Formula  Method  Distance to the nearest P atom (at the easiest hop's saddle) [Å]  Height above the clean surface's outermost atom (at the easiest hop's saddle) [Å]  Bader charge (at the easiest hop's saddle) [e]  Magnitude of its Hirshfeld spin moment (at the easiest hop's saddle) [μB]
Mg monomer on bare InP(110)  r2SCAN+rVV10  2.56  0.75  1.04  0.00